{"formula": "decomposition of surface-bound CH₃CH₂CH₂ to surface-bound CH₃CH₂CH and hydrogen adatom on Rh(111)", "xc": "harmonic transition-state theory on optB88-vdW//rev-vdW-DF2", "remark": "the same calculation in rev-vdW-DF2 missed its lab check on barriers", "log10 of the forward rate constant in s⁻¹ (200 °C)": 10.9, "log10 of the forward rate constant in s⁻¹ (300 °C)": 11.3, "log10 of the forward rate constant in s⁻¹ (400 °C)": 11.5, "log10 of the backward rate constant in s⁻¹ (300 °C, per site at unit coverages)": 7.6}
{"formula": "non-crystalline InGaZnO₄", "case": "In atom (with a share of the trapped electrons; neighbours O at 2.14, 2.17, 2.19, 2.21 and 2.24 Å; nearest metal Ga at 2.74 Å; 4.63 Å from the defect) at interstitial H (charge -1; as a hydroxyl; nearest metals Ga at 2.5 Å, Ga at 2.7 Å, In at 2.8 Å, Ga at 3.2 Å and Zn at 3.2 Å)", "xc": "LAK ΔSCF on r2SCAN geometries", "remark": "not checked against measurements; a learned potential made the glass; it may ionize in a larger cell; metals trap two of the electrons, and in HSE06 such forms are almost never as stable as charge +1; includes a lasting rearrangement of the glass; without the cell's charged background, about 0.2 eV higher per unit of positive charge", "core-level In 3d binding-energy shift (relative to its element's mean in the defect-free film) [eV]": -0.61}
{"formula": "gaseous BBr", "case": "name: boron monobromide", "xc": "ωB97M-V//ωB97X-D3(BJ)", "change in the cation's energy on relaxing from the neutral's geometry [eV]": -0.26}
{"formula": "bare Ru(0001)", "case": "As atom (bonded to 3 H, and to Ru of the surface) of intact adsorbed AsH3, coverage 0.99 per nm²", "xc": "RPBE ΔSCF on r2SCAN+rVV10 geometries", "remark": "not checked against measurements; at best metastable, as a reacted form is lower", "core-level As 3d5/2 binding-energy shift (relative to As bonded to 3 H in gaseous AsH3, after adding the adsorbate-free surface's work function) [eV]": -1.62}
{"formula": "α-quartz SiO₂", "sg": "P3₂21", "case": "Fe interstitial, M_tot = 3 μ_B at q = +1, M_tot = 4 μ_B at q = 0, metastable state at q = +1", "xc": "r2SCAN", "remark": "the spin is unsure; from an extrapolated curve; such values missed their lab check", "relaxation energy (charge 0, from the geometry of charge +1) [eV]": 1.89}
{"formula": "Cl on O's site in amorphous In-Ga oxide (In:Ga = 3:1)", "case": "Fermi level at the conduction band minimum, against ½Cl2 and ½O2", "xc": "HSE06", "remark": "a learned potential made the glass; not checked against measurements; some sites trap no further electrons", "standard deviation over sites of the formation energy (charge +1) [eV]": 0.37}
{"formula": "clean RuAl(110) surface", "case": "C atom (bonded to 3 H and N) of intact adsorbed HNEtMe, coverage 1.00 × 10¹⁴ cm⁻²", "xc": "r2SCAN ΔSCF on r2SCAN+rVV10 geometries", "remark": "not checked against measurements", "core-level C 1s binding-energy shift (relative to C bonded to 3 H and N in gaseous HNEtMe, after adding the adsorbate-free surface's work function) [eV]": -0.78, "initial-state part of the C 1s shift (relative to C bonded to 3 H and N in gaseous HNEtMe, after adding the adsorbate-free surface's work function) [eV]": 1.61, "final-state (screening) part of the C 1s shift (relative to C bonded to 3 H and N in gaseous HNEtMe, after adding the adsorbate-free surface's work function) [eV]": -2.39}
{"formula": "W(110) with 5.3×10¹⁴ Cl/cm² on its terrace", "case": "etch step *WCl5 + *Cl → WCl6(g) (the W is an adatom, and takes Cl from the terrace), 1.13 nm² slab cell", "xc": "transition-state theory on r2SCAN+rVV10", "remark": "not checked against measurements; a higher saddle may lie on the way; the products lie above the transition state", "log10 of the rate constant of crossing the barrier in s⁻¹ (from the start of the path, 25 °C)": -35.9, "log10 of the rate constant of crossing the barrier in s⁻¹ (from the start of the path, 250 °C)": -14.8, "log10 of the rate constant of crossing the barrier in s⁻¹ (from the start of the path, 600 °C)": -3.6}